Calculated properties

## K3BrF2 (space group Immm)
r2SCAN+SOC results
valence-band spin splitting: 0.00 meV
VB spin-splitting coefficient α: 0.00 eV Å
conduction-electron spin splitting: 0.00 meV
k-linear conduction-band spin-splitting coefficient: 0.00 eV Å

## SrAl2TeO6 (space group C2/c)
r2SCAN+SOC results
valence-band spin splitting: 0.00 meV
VB spin-splitting coefficient α: 0.00 eV Å
conduction-electron spin splitting: 0.00 meV
k-linear conduction-band spin-splitting coefficient: 0.00 eV Å

## monoclinic RbTlGeOSe2 (space group C2/m)
r2SCAN+SOC results
valence-band spin splitting: 0.00 meV
VB spin-splitting coefficient α: 0.00 eV Å
conduction-electron spin splitting: 0.00 meV
k-linear conduction-band spin-splitting coefficient: 0.00 eV Å

## monoclinic K2TeI4Cl2 (space group C2/m)
r2SCAN+SOC results
valence-band spin splitting: 0.00 meV
VB spin-splitting coefficient α: 0.00 eV Å
conduction-electron spin splitting: 0.00 meV
k-linear conduction-band spin-splitting coefficient: 0.00 eV Å

## tetragonal SrCa2PN (space group P4/mmm)
r2SCAN+SOC results
valence-band spin splitting: 0.00 meV
VB spin-splitting coefficient α: 0.00 eV Å
conduction-electron spin splitting: 0.00 meV
k-linear conduction-band spin-splitting coefficient: 0.00 eV Å

## Na2In2GeSe6 (space group Cc)
r2SCAN+SOC results
valence-band spin splitting: 32 meV
VB spin-splitting coefficient α: 0.42 eV Å
conduction-electron spin splitting: 0.00 meV
k-linear conduction-band spin-splitting coefficient: 0.06 eV Å

## tetragonal SrTe3 (space group P-421m)
r2SCAN+SOC results
valence-band spin splitting: 15 meV
VB spin-splitting coefficient α: 0.17 eV Å
conduction-electron spin splitting: 45 meV

## monoclinic C5H10Ag2N4S2 (space group P2/c)
r2SCAN+SOC results
valence-band spin splitting: 0.00 meV
VB spin-splitting coefficient α: 0.00 eV Å
conduction-electron spin splitting: 0.00 meV
k-linear conduction-band spin-splitting coefficient: 0.00 eV Å

## C17H18Br2N2O (space group C2/c)
r2SCAN+SOC results
valence-band spin splitting: 0.00 meV
VB spin-splitting coefficient α: 0.00 eV Å
conduction-electron spin splitting: 0.00 meV
k-linear conduction-band spin-splitting coefficient: 0.00 eV Å

## hexagonal AgAuAl2O4 (space group P-6m2)
r2SCAN+SOC results
valence-band spin splitting: 0.00 meV
conduction-electron spin splitting: 0.00 meV

## monoclinic FrCl5 (space group C2/m)
r2SCAN+SOC results
valence-band spin splitting: 0.00 meV
VB spin-splitting coefficient α: 0.00 eV Å
conduction-electron spin splitting: 0.00 meV
k-linear conduction-band spin-splitting coefficient: 0.00 eV Å

## hexagonal La3CdAlS7 (space group P63)
r2SCAN+SOC results
valence-band spin splitting: 80 meV
VB spin-splitting coefficient α: 0.45 eV Å
conduction-electron spin splitting: 0.00 meV